OFR2 run on YPd5Te [P4/mmm], neutral Y vacancy, 28-atom cell, from the pure elements (remark: doubtful: it includes the strain energy of another functional's geometry) finished: ΔEf = 4.8 eV
GGA-PBEsol run on Ti3MnFe2 [P4/mmm], neutral Fe-on-Mn antisite, 24-atom cell, from the pure elements finished: ΔEf = -0.4 eV
r2SCAN+SOC run on RuCu3Zn4 [P4/mmm], neutral Ru vacancy, 32-atom cell, from the pure elements (remark: doubtful: it includes the strain energy of another functional's geometry) finished: ΔEf = 0.5 eV
r²SCAN run on rhombohedral Ni₆ZnAl₈ intermetallic [R3̄, #148], Oᵢ (q = 0) center, 60-atom cell, from the pure elements finished: ΔEf = -1.9 eV